formula & symmetry & system & method & result \\
\hline
Ag$_2$AuTi & No. 129 & (001)-oriented surface & DFT (r2SCAN) & work function 4.30 eV \\
Mg & No. 187 & - & r2SCAN+rVV10 & ΔE$_f$ 0.07 eV per atom \\
Co$_3$IrS$_4$Sb$_4$ & No. 146 & - & DFT (r2SCAN) & B$_0$ 124 GPa \\
Nb$_5$Os$_2$W & No. 115 & (210)-oriented surface & DFT (r2SCAN) & work function 4.16 eV \\